## interstitial Mo inside the layer in free-standing monolayer MoSi2N4
dielectric-dependent range-separated hybrid r2SCAN results
remark: a charge is only barely stable; such values missed their lab check
(2+/+) thermodynamic transition level above the valence band edge: 0.11 eV
(2+/+) thermodynamic transition level below the conduction band edge: 2.74 eV
(+2/+1) charge transition level relative to the vacuum level: -5.92 eV

## a Ga vacancy near the interface of SiO2 on the polar faces of GaN, 0.6 Å into the GaN from interface 1, the Ga face, (0001), of GaN against SiO2, at a site bonded to 3 N + 1 O
HSE06 results
remark: one site in one model
net spin moment, q = +3: 0.00 Bohr magnetons
nearest N–N spacing across the vacancy for q = +3: 1.09 Å

## bare (0001) β-Si<sub>3</sub>N<sub>4</sub>, C atom (in CHO; bonded to H and O, and to N of the surface) of reacted HCOOH (split into OH (on Si) and CHO (on N and Si)), adsorbed at an areal density of 0.67/nm²
r2SCAN ΔSCF on r2SCAN+rVV10 geometries results
remark: its lab check passed, but had no case like this; the surface is metastable, as it has a lower form; other products may be lower; less sure, as electrons probably drifted into a level that the hole pulls down
C 1s BE (vs. E<sub>vac</sub> of the adsorbate-free surface, one-point calibration to experiment): 293.67 eV

## elementary step *AlH<sub>2</sub>(Me-amd) → *AlH<sub>2</sub> + *Me-amd on Cu(111), Me-amd: N,N'-dimethylacetamidinate
rev-vdW-DF2 results
remark: DFT didn't follow the whole path
ZPE correction to E<sub>a</sub>,fwd: -0.05 eV

## H:Si(100)-2×1 with both atoms of every dimer singly terminated, reaction Si-H* + BCl3 → Si-Cl* + BHCl2 (ligand's swap with surface hydrogen), 1.18 nm² surface cell
HSE06-D3(BJ)//r2SCAN+rVV10 with a ωB97M-V cluster correction results
remark: not checked against measurements
binding energy of the reactant to the surface (negative if bound): -0.34 eV
energy of the separated products relative to the separated reactants: -0.28 eV
net energy change for adsorption plus surface reaction, starting from separated reactants and excluding product desorption: -0.45 eV
gaseous product desorption energy: 0.17 eV

## 4H-SiC, P<sub>C</sub>-P<sub>Si</sub> complex, polytype: 4H, defect charge: +1, total spin: 1/2, C site: hexagonal, Si site: quasi-cubic, approx. defect point group: Cs
r2SCAN on HSE06 geometries results
remark: this charge is never the stable one
total spin population on the C atoms: 0.27 electrons
total spin population on the P atoms: 0.35 electrons
total spin population on the Si atoms: 0.38 electrons

## 2H-phase MoTe<sub>2</sub> (P63/mmc) with 6.25% substitution of I for Te (dopant density 1.6×10²¹ cm⁻³), no SOC, bulk layered, periodic neutral dopants at the undoped r2SCAN+rVV10 lattice constants, 3m site
r2SCAN on r2SCAN+rVV10 geometries results
remark: not checked against measurements; another form is close in energy, and other methods may prefer it; its carriers are neither clearly free nor bound
shift of the valence band maximum on doping, referenced to the host atomic cores: -0.063 eV
fraction of spectral weight preserved at the valence band edge: 93 %
I contribution to the valence band maximum: 0.4 %

## gaseous Cr(acac)3, name: tris(acetylacetonato)chromium
binary-encounter-Bethe (BEB) theory on G0W0 levels//ωB97X-D3(BJ) results
remark: not checked against measurements
ionization rate constant K<sub>iz</sub> for Maxwellian electrons at T<sub>e</sub> = 2 eV: 1.6e-15 m³/s
ionization rate constant K<sub>iz</sub> for Maxwellian electrons at T<sub>e</sub> = 3 eV: 1.1e-14 m³/s
ionization rate constant K<sub>iz</sub> for Maxwellian electrons at T<sub>e</sub> = 5 eV: 6.9e-14 m³/s
ionization rate constant K<sub>iz</sub> for Maxwellian electrons at T<sub>e</sub> = 10 eV: 3.5e-13 m³/s

## F⁻-mediated splitting of SiF<sub>3</sub>-OSiH<sub>3</sub> (SiO<sub>2</sub> model cluster) at its Si–O bond under aqueous conditions, 6 additional explicit water molecules, 1 M etchant, associative mechanism
ωB97M-V/C-PCM//B3LYP-D4 results
remark: this method missed its lab check
ΔG of the first intermediate (adduct) vs. separated reactants at 25 °C: -33.3 kJ mol⁻¹
Gibbs free energy change ΔG on going from the separated reactants to the second TS (Si–O bond formation) at 25 °C: -14.2 kJ mol⁻¹
ΔG(IM2) relative to isolated reactants (adduct, T = 25 °C): -39.5 kJ mol⁻¹
G(INT3, adduct) − G(separated reactants) at 25 °C: -12.7 kJ mol⁻¹
ΔG(INT4) vs. separated reactants (adduct, 25 °C): -19.3 kJ mol⁻¹
G(TS5, Si–O cleavage) − G(separated reactants) at 25 °C: -9.8 kJ mol⁻¹

## gas-phase protolysis MoH(CH3O)Cp2 + CH3OH → Mo(CH3O)2Cp2 + H2
ωB97X-D3(BJ) results
d(Mo-H) for the reacting bond of reactant 1: 1.66 Å
MBO of the reacting Mo–H bond in reactant 1: 0.84
Hirshfeld partial charge on the Mo atom of the first reactant: 0.49 e
second reactant's reacting H–O bond length: 0.96 Å
BO_Mayer(H–O) of the reacting bond in reactant 2: 0.98

## single indium atom on the (110) face of tungsten
transition-state theory on RPBE with r2SCAN+rVV10's prefactor results
remark: the same calculation in r2SCAN+rVV10 missed its lab check on barriers
hop frequency per pathway in the easiest direction at 25 °C: 1.6e+09 s⁻¹
hop frequency per pathway in the easiest direction at 100 °C: 7e+09 s⁻¹
hop frequency per pathway in the easiest direction at 250 °C: 3.6e+10 s⁻¹
hop frequency per pathway in the easiest direction at 400 °C: 9.1e+10 s⁻¹

## surface step Si<sub>3</sub>H<sub>8</sub>* + Br* → SiH<sub>3</sub>SiH<sub>2</sub>SiH<sub>2</sub>* + HBr* on the Si-terminated (112) surface of tetragonal MoSi<sub>2</sub> with 6.5 pre-adsorbed Br per nm², 1.24 nm² surface supercell
harmonic transition-state theory on r2SCAN+rVV10//rev-vdW-DF2 results
remark: the same calculation in rev-vdW-DF2 missed its lab check on clean surfaces' barriers; the surface itself rearranges; the layer rearranges into a higher form than its reference, and a lower one may exist; the layer has a lower arrangement that the search missed; the barrier may be too high, as the path starts above the reactants' lowest state
common logarithm of the rate constant of the back reaction in s⁻¹ per site, at 300 °C and unit coverages: 0.2

## gas-phase dissociative electron attachment e⁻ + SbMe2(OiPr) → SbMe2⁻ + OiPr
PBE0-D3(BJ)//ωB97X-D3(BJ) results
remark: not checked against measurements
0 K thermochemical threshold energy: 2.09 eV

## α-quartz SiO<sub>2</sub>, B<sub>Si</sub>-Ga<sub>Si</sub> complex, most stable geometry for each charge state
DD-r2SCAN results
remark: the supercell may bias an open shell's anisotropy; not checked against measurements
gradient of formation energy against tensile biaxial strain, (001) plane, charge -1, p-type limit (E<sub>F</sub> at VBM): 2 meV/%
strain sensitivity of the defect formation energy under [100] uniaxial tensile stress, signed minimum over orientations (q = -1, Fermi level at VBM): -25 meV/%
strain coefficient of the formation energy (tension positive) for uniaxial loading along [100] with free lateral relaxation, most positive over orientations, charge -1, Fermi level at E<sub>V</sub>: 32 meV/%

## amorphous phase of In-Ga-Zn-O with 2:3:1 cation stoichiometry, Zn atom (bonded to 4 O; to 5 O without the defect; 3.85 Å from the defect) at an O vacancy (charge +2; the missing O was bonded to 1 In and 2 Ga; nearest metals Ga at 2.2 Å, In at 2.2 Å, Ga at 2.8 Å, Zn at 3.0 Å and In at 3.1 Å)
LAK on r2SCAN geometries results
remark: such values missed their lab check; a learned potential made the glass
C_Q(⁶⁷Zn): 27.2 MHz

## 2H-AlN, Ca<sub>Al</sub>-Zr<sub>Al</sub> complex, charge +1, spin 1/2, about C1 symmetry, nucleus: Ca with 5 N at 2.16 to 2.76 Å, part of the defect, 2.19 Å from the atom with the most spin
PBEsol on HSE06 geometries results
remark: the isotropic part lacks core polarization
isotropic hyperfine coupling constant a<sub>iso</sub> of ⁴³Ca: 2.92 MHz
anisotropic ⁴³Ca hyperfine constant b (A∥ = a + 2b): -9.34 MHz

## As<sub>2</sub>Se<sub>3</sub> glass, one He atom, at the limiting aperture of a single model cell, centered 2.47 Å from the closest atom of the undeformed glass, with a nearest contact of 2.77 Å from diffusant He to network As
rev-vdW-DF2 on r2SCAN+rVV10 geometries results
remark: not checked against measurements; a learned potential made the glass
E<sub>a</sub> for permeation (highest transition state on the easiest route through the glass vs. the free gas): 0.33 eV
E<sub>a</sub> for diffusion (highest transition state on the easiest route through the glass vs. the most stable site): 0.35 eV

## bare zinc-blende ZnS(110), etch step SF4(g) → F (on 1 Zn) + SF3 (on 1 S and 1 Zn) (SF4 breaking its S-F bond), 1.22 nm² cell
rev-vdW-DF2//r2SCAN+rVV10 results
remark: not checked against measurements
adsorption energy E<sub>ads</sub> prior to reaction, with negative values for exothermic adsorption: -0.56 eV
reaction energy relative to the separated reactants: -0.07 eV

## amorphous In-Ga-O with In:Ga = 2:1, hydroxyl's O at interstitial H (charge +1)
LAK with a full core hole on r2SCAN geometries results
remark: such values missed their lab check; a learned potential made the glass; some sites include a lasting rearrangement of the glass
mean change in the O K-edge absorption threshold of each atom on introducing the defect, over the 11 O atoms bonded to 3 In: 2.13 eV
O K-edge onset shift relative to the same atom without the defect, averaged over the 3 sites bonded to 1 In and 1 Ga: 1.74 eV
O K-edge onset shift relative to the same atom without the defect, averaged over the 7 sites bonded to 1 In and 2 Ga: 1.82 eV
O K-edge absorption centroid shift relative to the same atom without the defect, averaged over 33 sites: 0.93 eV
defect-induced shift of the O K-edge XAS centroid for the same atom (lowest of 33 sites): 0.30 eV
shift of the intensity-weighted mean energy of the oxygen K-edge absorption from the same atom's defect-free value, maximum over 33 sites: 1.47 eV

## P21/c Hf<sub>0.5</sub>Zr<sub>0.5</sub>O<sub>2</sub> with 6.25% of the cations replaced by Sr and 6.25% by W, cell and ions relaxed to zero stress, single Hf<sub>14</sub>Zr<sub>14</sub>Sr<sub>2</sub>W<sub>2</sub>O<sub>64</sub> SQS cell
LDA results
remark: not checked against measurements
orientationally averaged ε<sub>∞</sub>: 5.26

## free-standing HfO<sub>2</sub> slab (parent phase: polar orthorhombic Pca21, orientation: (011), cation layers: 8), polar axis ∥ c, double-sided NH<sub>3</sub> adsorption at 1 per 37 Å² per face
r2SCAN on r2SCAN+rVV10 geometries results
remark: not checked against measurements; includes the effect of the field from its faces' net charge; the bare film is only metastable; it may have no barrier to the lower form; only metastable
energy of adsorption on the initially bare film, per NH<sub>3</sub> (negative when energetically favoured): -1.351 eV

## Cu(dmap) adsorbed on Al/Cu-terminated θ-CuAl2(101), dmap: 1-dimethylamino-2-propoxide
rev-vdW-DF2 results
remark: this method missed its lab check
energy of formation from Cu(s), CH<sub>4</sub>(g), H<sub>2</sub>O(g), NH<sub>3</sub>(g) and H<sub>2</sub>(g): 2.56 eV

## parallel bilayer of CdI2 with its upper layer shifted 5/6 of the cell's long diagonal from AbC CaB stacking, sites lettered from the bottom, anions upper-case, AbC AbC at 1/3
r2SCAN+rVV10 results
remark: not checked against measurements
E<sub>rel</sub> (reference: AbC AbC stacking): 46.63 meV per unit cell
d<sub>int</sub> (distance between the layers' facing atomic planes): 3.921 Å

## PbZrO3 (Pbam), N on O's site, on the 4f site with 2 Zr neighbours at a mean 2.05 Å
r²SCAN results
remark: this charge state isn't settled
μ_N in the PAW sphere at defect charge state q = +2: 0.41 Bohr magnetons

## HfZrO4 (Cmmm), Li on Zr's site
DD-RSH-CAM results
remark: a further charge may be stable
most positive thermodynamically stable charge state: 3 e
lowest charge state that is stable: -3 e

## amorphous phase of In-Ga-Zn-O with 1:4:1 cation stoichiometry, O atom (neighbours Ga at 1.80 Å (which has 4 O), Ga at 2.04 Å (5 O), In at 2.14 Å (6 O)), non-defective cell, melt-quench realization 1, spectrum broadened by 1 eV, photon energies calibrated using the experimental ZnO peak
r2SCAN with half a core hole results
remark: such values missed their lab check; a learned potential made the glass
oxygen K-edge XAS onset (0.25 Mb cross-section threshold): 531.83 eV
centre of gravity of the oxygen K-edge X-ray absorption spectrum over 528–548 eV: 538.90 eV
location of the 1st of 4 maxima in the O K-edge absorption cross-section: 534.9 eV
photon energy of O K-edge absorption peak 2 of 4: 538.2 eV
O K-edge XANES peak position (peak 3 of 4): 539.7 eV
energy of the 4th of 4 peaks in the oxygen K-edge X-ray absorption spectrum: 544.8 eV

## Mo/o-Hf<sub>0.5</sub>Zr<sub>0.5</sub>O<sub>2</sub>/Mo stack in short circuit ((001)-oriented Pca2_1 film, (110)-oriented metal), N = 8 cation planes, ordered solid solution, bcc Mo coherently strained to the film, abrupt single-domain slab, P measured from cubic Fm-3m fluorite, one monolayer of Pt in place of the top electrode's first plane, polarized away from the top interface
r2SCAN+rVV10 results
remark: not checked against measurements; an electrode reconstructed
normalized out-of-plane polarization P/P<sub>bulk</sub> in the middle of the film: 86 %

## Ru(0001) (clean surface), C atom (in C6H5S; bonded to H and 2 C, and to Ru of the surface; C-C 1.43 to 1.44 Å, C-surface Ru 2.55 Å; one of 2 alike) of reacted PhSH (split into C6H5S (on Ru) and H (on Ru)), adsorbed at an areal density of 0.99/nm²
RPBE ΔSCF on r2SCAN+rVV10 geometries results
remark: not checked against measurements; other products may be lower
core-level C 1s binding-energy shift (relative to C bonded to H and 2 C in gaseous PhSH, a weighted mean over 3 such atoms, after adding the adsorbate-free surface's work function): -0.73 eV

## reaction Ir(CH2CHCHCH2)(Cp)* → Ir(cyclo[CCHCHCHCH])(CH2CHCHCH2)* + H* on Ir(211) precovered with 1.6 (Cp) per nm², 1.82 nm² surface supercell
harmonic transition-state theory on rev-vdW-DF2 results
remark: this method missed its lab check on clean surfaces' barriers; the barrier may be too high, as the path starts above the reactants' lowest state; may be too fast, as any rise to the separated fragments isn't counted
log10 of the rate constant of the forward reaction in s⁻¹ at 200 °C: 4.9
log10 of the rate constant of the forward reaction in s⁻¹ at 300 °C: 6.1
log10 of the rate constant of the forward reaction in s⁻¹ at 400 °C: 7.0
log10 of the reactive sticking coefficient at 300 °C, neglecting site blocking by the layer: 0.0

## adsorbate-free GaAs(110), etch step (*As)2(*AsCl)GaCl → the surface without it + GaCl(g) (GaCl leaving; once the site has reacted with 1 Cl2), 1.35 nm² supercell
r2SCAN+rVV10 results
remark: a structure isn't fully relaxed; it's only for a move to another site; the saddle may be that of another motion; so low a frequency is only rough
lower bound for the imaginary wavenumber at the transition state: 110 1/cm

## an extra N atom in amorphous Ir45Ta55, mean over cells, most stable site half filled in equilibrium with ideal N2 gas
RPBE on rescaled r2SCAN geometries results
remark: not checked against measurements; a learned potential made the glass
gas pressure at 25 °C as log₁₀(p/bar): -58.5
gas pressure at 100 °C as log₁₀(p/bar): -44.9
gas pressure at 400 °C as log₁₀(p/bar): -20.9

## GaAl3P4 (P-43m), Mg on Ga's site, an ordered alloy, with the pure elements as reservoirs
r2SCAN with HSE06 band edges results
remark: not checked against measurements
E<sub>form</sub> (E<sub>F</sub> at midgap): 0.25 eV
ground-state defect charge for E<sub>F</sub> − E<sub>V</sub> = E<sub>g</sub>/2: -1 e